How well do first-principles methods describe PBr3 (Pnma)?

Density. In the lab it is 3.47 g/cm³ (from unit cell). Calculations give 3.56 g/cm³ with r2SCAN+rVV10, 3.42 g/cm³ with r2SCAN+D4 and 3.48 g/cm³ with PBE+D3.